Formula & Case & Functional & Remark & ΔE per added molecule (2.79 → 3.19 molecules/nm², ΔE < 0 favorable) [eV] & ΔE per added molecule (3.19 → 3.72 molecules/nm², ΔE < 0 favorable) [eV] \\
\hline
clean Cu(110) & ordered monolayer of the phosphonic acid C10H6F17O3P (R-PO(OH)2 → RPO3H* + ½ H2, R = 1H,1H,2H,2H-perfluorodecyl) & r2SCAN+rVV10 on rev-vdW-DF2 geometries & not checked against measurements; a thicker slab binds a little more weakly; a small difference, which magnifies errors & -3.4 & -3.3 \\